According to RPBE ΔSCF on r²SCAN+rVV10 geometries, a surface Ti atom (bonded to 8 Si, and to N of the adsorbate; 0.1 Å below the adsorbate-free surface's top heavy atom) beside reacted NO (split into N (on Si and Ti) and O (on Si and Ti)) on bare TiSi$_2$ (001) substrate (C54 phase) (surface coverage 0.64 nm⁻²) (remark: its lab check passed, but had no case like this; the thin slab distorts; the surface is metastable, as it has a lower form; its calibration, in a metal, may not carry over; other products may be lower) has a binding energy of the Ti 2p3/2 photoemission line (zero at the Fermi level, calibrated using one measured line) of 453.80 eV. At the RPBE//rev-vdW-DF2 level, the elementary step CH$_2$* + * → CH* + H* on Pt(111) (remark: not checked against measurements) shows a ΔE of reaction with adsorbates at infinite separation of -0.52 eV.